First-principles data

| compound | symmetry | case | method | result |
|---|---|---|---|---|
| Co2Ni3Cu | P-3m1 | - | r2SCAN+rVV10 | D(E) averaged from about 0.4 eV below to about 0.4 eV above E_F 0.942 states/eV per atom; spin polarisation near the Fermi level -69.85 %; maximum spin magnetic moment on a single atom 1.980 μ_B |
| Sc3RuGa3Ge2 | P31m | lutetium dopant on a scandium site, 1/9 substitution | optB88-vdW | D(E) averaged from about 0.4 eV below to about 0.4 eV above E_F 0.338 states/eV per atom |